Calculations on Pd2RbTe2 in I4/mmm with r2SCAN+rVV10 yield a net spin moment of 0.00 μB per atom. With r2SCAN, we obtain for O6RuTi2 in Cmmm an atomic volume of 10.5 A^3/atom. With r2SCAN, we obtain for Zr2Ti6N7 in Fm-3m a B0 of 241 GPa. Calculations on B10F2Na3V4 in R-3m with r2SCAN yield a ρ of 4.06 g/cm3, a formation energy with respect to competing phases of 32 meV per atom, an atomization energy per atom of 5.60 eV per atom and a Fermi-level density of states of 0.24 per eV per atom. Calculations on HgO6V2 in C2/m with r2SCAN+rVV10 yield a modulus of rigidity of 37 GPa and an elastic modulus of 98 GPa. Calculations on HfTi2C2Bi in P63/mmc with r2SCAN yield an atomic volume of 14.7 A^3/atom. With r2SCAN, we obtain for Ti3NbC2N2 in R-3m a ρ of 5.93 g/cm3, a formation energy with respect to competing phases of 21 meV per atom, an atomization energy per atom of 7.04 eV per atom and a Fermi-level density of states of 0.37 per eV per atom. Calculations on Mo3Au2N2 in P-3m1 with r2SCAN yield a modulus of rigidity of 65 GPa and an elastic modulus of 180 GPa. With r2SCAN, we obtain for GdLi2N3Si in C2/m an E_form of -1.15 eV per atom. With HSE06+D3, we obtain for Ga8Mg7S8Se12Sn in Pc an E_form of -1.06 eV per atom. With rev-vdW-DF2, we obtain for skutterudite Co2Ge3Te3 in R-3 a net spin moment of 0.00 μB per atom. Calculations on Ge2Sr3Te6 in R-3c with HSE06 yield a net spin moment of 0.00 μB per atom. Calculations on Lu2RuAl in P4/mmm with r2SCAN, Reuss's bound at 300 K yield a r2SCAN Reuss-averaged bulk modulus at 300 K of 91.5 GPa. With r2SCAN, we obtain for Cs2NdTbTe4 in Pmma (remark: 4f moments left out) a net spin moment of 0.00 μB per atom. Calculations on BiLaSrTe in P4/mmm with HSE06 yield a calculated minimum direct band gap of 0.14 eV. Calculations on Re7CN2 in P-3m1 with r2SCAN yield a net spin moment of 0.00 μB per atom.